Computed values

We ran r²SCAN on an interstitial N2 molecule in amorphous In-Zn oxide (In:Zn = 1:5) (charge 0, as an N2 molecule, with N bonded to no metal, and N bonded to no metal) (remark: a learned potential made the glass) and found that its N-N bond length is 1.097 Å, its highest harmonic wavenumber of the defect's atoms, with the host held is 2360 cm-1 and its mean Bader charge of that N is -0.05 e.